Computed values

Compound	Space group	Functional	Remark	Formation energy [eV/atom]
Hg6 S1 Se4 Te1	P3m1	PBEsol	-	-0.2
As1 Ni2 O10 P2	P2$_{1}$/m	PBE+U	-	-2.0
Hf3 S8 Ti1	Cmmm	PBEsol	-	-1.2
Au1 B2 Na1 Te4	I422	PBE+D3(BJ)	doubtful: it includes the strain energy of another functional's geometry	0.1
2H-CaGe$_{2}$	-	r2SCAN	doubtful: it includes the strain energy of another functional's geometry	-0.5
O5 Sb1 Ta1	I4mm	revTPSS	doubtful: it includes the strain energy of another functional's geometry	-1.8
C2 Si1 Ti1	P3m1	PBE	-	-0.2
Mn5CuSe6	R-3	LDA	not the ground state	-0.3
Pt1 Rh1 W6	P4/mmm	PET-MAD-S 1.6 (machine-learned potential)	-	0.1
Ca1 O2 Zn1	R3m	revPBE	doubtful: it includes the strain energy of another functional's geometry	-1.9
Al3 As3 Ga2 N2	R3m	PBE	-	-0.3
As1 Ta1	P6$_{3}$mc	rev-vdW-DF2	-	0.2